- monoclinic Tl₃BrF₂ (P2₁/m): r2SCAN+rVV10 elastic tensor component C44 2.8 GPa, elastic tensor component C55 7.2 GPa, elastic tensor component C66 4.0 GPa, elastic tensor component C15 0.5 GPa, elastic tensor component C25 -0.1 GPa, elastic tensor component C35 1.2 GPa